Calculated properties

formula, space group, case, functional, remark, result
RuAgO3, Fd-3m, +1.5% uniaxial strain along [111], LDA, doubtful, shortest Ru nearest-neighbour distance 1.897 Å
NiRuGe2, "P21, no. 4", -, PBEsol, -, shortest Ru nearest-neighbour distance 2.432 Å; first-shell Ru bond distance (max.) 2.997 Å
Ru5W2Ta3, "P2/m, no. 10", -, PBE, -, shortest Ru nearest-neighbour distance 2.630 Å; first-shell Ru bond distance (max.) 3.148 Å
HfRu2NiSi4, Pm, -, r2SCAN, -, shortest Ru nearest-neighbour distance 2.437 Å; first-shell Ru bond distance (max.) 3.074 Å
GaRu2P, "P21, no. 4", -, PBEsol, -, shortest Ru nearest-neighbour distance 2.299 Å; first-shell Ru bond distance (max.) 2.527 Å